[HSE06] Mg4HgS2Se3 (R3m, No. 160) (remark: without LO-TO splitting): top zone-centre optical mode = 387 cm-1
[SevenNet-l3i5 (machine-learned potential)] V4GaGe (P4/mmm, No. 123), under biaxial strain of -2% in the (001) plane (remark: without LO-TO splitting): top zone-centre optical mode = 289 cm-1
[PBEsol] B3N2P (C222, No. 21), 6 GPa (remark: without LO-TO splitting): top zone-centre optical mode = 1107 cm-1
[MACE-MPA-0 (machine-learned potential)] HfTeH2 (Pmn21, No. 31) (remark: without LO-TO splitting): top zone-centre optical mode = 1167 cm-1
[HSE06] NaIn2BiI6 (R3) (remark: without LO-TO splitting): top zone-centre optical mode = 118 cm-1
[WC] Sc2C (P-3m1, No. 164), under biaxial strain of -0.5% in the (0001) plane (remark: without LO-TO splitting): top zone-centre optical mode = 482 cm-1
[r²SCAN] KSeO2H (P21/m), on the lattice of KSeO2F (remark: without LO-TO splitting): top zone-centre optical mode = 1953 cm-1
[PET-MAD-S 1.6 (machine-learned potential)] Hf2Si (I4/mcm), +2% uniaxial strain along [110] (remark: without LO-TO splitting): top zone-centre optical mode = 325 cm-1
[MACE-MPA-0 (machine-learned potential)] Ga2O (P63mc, No. 186) (remark: without LO-TO splitting): top zone-centre optical mode = 455 cm-1
[GFN1-xTB (tight binding)] W3MoS5Se3 (P3m1, No. 156) (remark: doubtful: it relaxed to a cell whose proportions differ from the given one's by over 8%; without LO-TO splitting): top zone-centre optical mode = 423 cm-1
[SevenNet-0 (machine-learned potential)] Hf2V3Co (R-3m, No. 166) (remark: without LO-TO splitting): top zone-centre optical mode = 245 cm-1
[PBEsol] Y5Ag (P4/mmm, No. 123) (remark: without LO-TO splitting): top zone-centre optical mode = 134 cm-1
[PBEsol] Mg2AsH (R-3m) (remark: without LO-TO splitting): top zone-centre optical mode = 653 cm-1
[r²SCAN] L12 MnPt3 (remark: without LO-TO splitting): top zone-centre optical mode = 208 cm-1
[r²SCAN] MnRhPtSn (F-43m, No. 216) (remark: without LO-TO splitting): top zone-centre optical mode = 195 cm-1
[PET-MAD-S 1.6 (machine-learned potential)] Ga5P4Sb (Imm2), +1% biaxial strain in the (100) plane, other dimensions held (remark: without LO-TO splitting): top zone-centre optical mode = 364 cm-1
[HSE06] Ag3Cd (Pm-3m, No. 221), constrained to the Ag3In lattice (remark: without LO-TO splitting): top zone-centre optical mode = 140 cm-1
[PET-OMAD-S (machine-learned potential)] Cd2AgInS4 (Cm) (remark: without LO-TO splitting): top zone-centre optical mode = 317 cm-1
[r²SCAN] NbFe2In (Fm-3m, No. 225) (remark: without LO-TO splitting): top zone-centre optical mode = 264 cm-1
[r²SCAN] GeSiC (Imm2, No. 44), +3% axial strain along [100] at fixed cross-section (remark: without LO-TO splitting): top zone-centre optical mode = 661 cm-1
[PBEsol] K2S (Fm-3m), +3% uniaxial strain along [111] (remark: without LO-TO splitting): top zone-centre optical mode = 168 cm-1
[PET-OMat-S (machine-learned potential)] InGa3As3P (Pm, No. 6) (remark: without LO-TO splitting): top zone-centre optical mode = 337 cm-1
[PBEsol] Pb4SSeTe2 (R3m) (remark: without LO-TO splitting): top zone-centre optical mode = 188 cm-1
[r2SCAN+D3(BJ)-ATM] Be2CdZnSe4 (P3m1, No. 156) (remark: without LO-TO splitting): top zone-centre optical mode = 549 cm-1